A Ga atom (with a share of the trapped electrons; neighbours O at 1.86, 1.89 and 1.90 Å; nearest metal In at 2.64 Å; 4.2 Å from the defect) at interstitial H (charge -1; as a hydroxyl; nearest metals Zn at 2.5 Å, Ga at 2.5 Å, In at 2.6 Å, In at 2.7 Å and Zn at 3.0 Å) in amorphous InGaZnO₄ with a low mass density of 5.24 g cm⁻³ was studied in r²SCAN (remark: a learned potential made the glass; metals trap two of the electrons, and in HSE06 such forms are almost never as stable as charge +1; includes a lasting rearrangement of the glass), where its ns(defect) − ns(no defect) within the same atom's sphere equals 0.06.